Simulation summary

## AgAuO (Cmme, No. 67)
PBE results
remark: doubtful: it includes the strain energy of another functional's geometry
ΔEf: 0.0 eV per atom

## Hf2SiGeO8 (Cmmm, No. 65), (1+1) SL
RPBE results
remark: doubtful: it includes the strain energy of another functional's geometry
ΔEf: -2.4 eV per atom

## Al3PAsSb (P3m1, No. 156)
PBEsol results
ΔEf: -0.3 eV per atom

## TaNbC (P3m1, No. 156)
PET-OMat-S (machine-learned potential) results
ΔEf: -0.6 eV per atom

## SnGeS3Se (P3m1, No. 156), (2+2) SL
PET-MAD-S 1.6+D3(BJ) (machine-learned potential) results
ΔEf: -0.4 eV per atom

## PtNiSiGe (P21), 2 + 2 superlattice
PBEsol results
remark: doubtful: it includes the strain energy of another functional's geometry
ΔEf: -0.5 eV per atom

## Pt3PdSi2Ge2 (P1, No. 1), (2+2) SL
PET-OMat-S (machine-learned potential) results
ΔEf: -0.6 eV per atom

## Zn2SSe (P3m1, No. 156)
PBE+D3 results
ΔEf: -0.8 eV per atom

## Ni2Cu2AlIn (P3m1, No. 156), (1+1) SL
PW91 results
ΔEf: 0.1 eV per atom

## NbMoS4 (Cm, No. 8)
PBE+D3(BJ) results
ΔEf: -1.1 eV per atom

## Hf2S2TeSe (Cm), 1 + 1 superlattice
r2SCAN+D3(BJ) results
ΔEf: -1.6 eV per atom

## NbWSe4 (P-6m2, No. 187)
PBE+D3(BJ) results
ΔEf: -0.7 eV per atom

## IrPtNi2GeSi3 (Pm), 1 + 1 superlattice
PBE results
remark: doubtful: it includes the strain energy of another functional's geometry
ΔEf: -0.5 eV per atom

## LaLuY2O6 (P3m1, No. 156), (1+1) SL
PBEsol results
remark: doubtful: it includes the strain energy of another functional's geometry
ΔEf: -3.6 eV per atom

## Co2SSe (P-6m2, No. 187)
MACE-MPA-0 (machine-learned potential) results
ΔEf: -0.2 eV per atom

## SnGeSe2 (Cm, No. 8)
LDA results
ΔEf: -0.4 eV per atom